Simulation summary

According to GGA-PBEsol, TiTa (P3m1) (at 1.5 GPa) has an electronic density of states near the Fermi level (within about 0.2 eV) of 1.435 states/eV per atom.
At the PBE+U level, KNaMn2F7 (Imma) shows a total magnetic moment per atom of 0.82 μB per atom.